Computed values

According to r²SCAN-D4//ωB97X-D3(BJ), the gas-phase dissociation AlCl(OSiMe3) → Al(OSiMe3) + Cl (remark: not checked against measurements) has a bond dissociation energy (BDE) at 0 K of 3.30 eV.

According to HSE06 on r²SCAN+rVV10 geometries, Ca-doped zinc-blende ZnO (25% of cations replaced) (fully relaxed, single Zn36Ca12O48 SQS) (remark: not checked against measurements) has a valence band offset relative to the wurtzite phase (anion-aligned) of -0.02 eV and a CBM relative to wurtzite CBM (aligned at the anions) of -0.10 eV.